PBE+D3(BJ) run on TaWS₂Se₂ (space group P3m1), neutral sulfur vacancy (next to 3 W), 24-atom supercell finished: average outward displacement of the defect's nearest neighbors = -0.043 angstrom, maximum atomic displacement in the host lattice = 0.044 angstrom
r2SCAN run on ZrTiWSi₆ (space group P2), neutral zirconium vacancy, 36-atom supercell finished: average outward displacement of the defect's nearest neighbors = -0.107 angstrom, maximum atomic displacement in the host lattice = 0.166 angstrom
rev-vdW-DF2 run on Zn₃GeO₄ (space group R3m), neutral zinc vacancy (3-fold site), 32-atom supercell finished: average outward displacement of the defect's nearest neighbors = 0.056 angstrom, maximum atomic displacement in the host lattice = 1.706 angstrom
PBE run on HfRu₂IrO₈ (space group Pmmm), neutral oxygen vacancy (next to 3 Ru), 24-atom supercell finished: average outward displacement of the defect's nearest neighbors = 0.095 angstrom, maximum atomic displacement in the host lattice = 0.207 angstrom
PBE run on ordered Ge₀.₂Si₀.₈C (space group Cm), neutral carbon vacancy (site 3 of 5), 30-atom supercell finished: average outward displacement of the defect's nearest neighbors = -0.020 angstrom, maximum atomic displacement in the host lattice = 0.098 angstrom
PBE run on TaC (tantalum monocarbide) (space group I4/mmm), neutral tantalum vacancy, -1.6% biaxial strain in the (001) plane, 32-atom supercell finished: average outward displacement of the defect's nearest neighbors = 0.005 angstrom, maximum atomic displacement in the host lattice = 0.067 angstrom
PBEsol run on MgZnO2 (space group P3m1), neutral Zn-on-Mg antisite (site 2 of 2), 32-atom cell finished: average outward displacement of the defect's nearest neighbors = 0.011 angstrom, maximum atomic displacement in the host lattice = 0.018 angstrom
PBEsol run on CdSnSb₂ (space group R3m), neutral cadmium-on-antimony antisite defect (next to 3 Cd and 1 Sn), 28-atom supercell finished: average outward displacement of the defect's nearest neighbors = 0.002 angstrom, maximum atomic displacement in the host lattice = 0.533 angstrom
PBE run on ordered In₀.₂₅Ga₀.₂₅Al₀.₅N (space group Pm), neutral gallium vacancy, 32-atom supercell finished: average outward displacement of the defect's nearest neighbors = 0.151 angstrom, maximum atomic displacement in the host lattice = 0.284 angstrom
PBEsol run on Na2HgSn (space group F-43m), neutral Hg vacancy, 32-atom cell finished: average outward displacement of the defect's nearest neighbors = -0.158 angstrom, maximum atomic displacement in the host lattice = 0.330 angstrom
PBEsol run on Y₂Sc₂InN₅ (space group Cm), neutral yttrium vacancy (site 2 of 2), 30-atom supercell finished: average outward displacement of the defect's nearest neighbors = 0.140 angstrom, maximum atomic displacement in the host lattice = 0.208 angstrom
PBEsol run on ordered Ge₂.₅Si₀.₅N₄ (space group Pm), neutral nitrogen vacancy (site 7 of 8), 28-atom supercell finished: average outward displacement of the defect's nearest neighbors = -0.115 angstrom, maximum atomic displacement in the host lattice = 0.158 angstrom
PBE run on MgZnSe2 (space group P3m1), neutral Zn vacancy (site 1 of 3), 36-atom cell finished: average outward displacement of the defect's nearest neighbors = 0.076 angstrom, maximum atomic displacement in the host lattice = 0.209 angstrom
PBEsol run on LiFeP (space group P4/nmm), neutral iron vacancy, 24-atom supercell finished: average outward displacement of the defect's nearest neighbors = -0.028 angstrom, maximum atomic displacement in the host lattice = 0.042 angstrom
r2SCAN run on ordered GeSe₀.₅Te₀.₅ (space group P3m1), neutral germanium vacancy (site 6 of 6), 36-atom supercell (remark: doubtful: the result may have an error that comes from the set-up or the analysis) finished: average outward displacement of the defect's nearest neighbors = 0.009 angstrom
PBE+D3(BJ) run on InSb3Se3Te3 (space group P1), neutral Te vacancy (next to 2 In and 1 Sb), 30-atom cell finished: average outward displacement of the defect's nearest neighbors = -0.321 angstrom, maximum atomic displacement in the host lattice = 1.424 angstrom